NiV₂Te₂O₁₀ (No. 2), at 600 kelvin by r2SCAN+U => κ_lat 2.4 W/m·K, lattice thermal conductivity without isotope scattering 2.4 W/m·K, lattice thermal conductivity κL for 100 nm grains 2.1 W/m·K, thermal diffusivity α (lattice only) 0.75 mm²/s, constant-volume heat capacity 3.18 MJ/(m³ K), specific-heat-weighted anharmonic phonon linewidth in percent of frequency 4.6
SrCaFe₂As₂F₂ (No. 99), at 300 kelvin by r²SCAN => lattice thermal conductivity along the a axis 6.5 W/m·K, LTC along the b-axis 6.5 W/m·K, LTC along the c-axis 3.8 W/m·K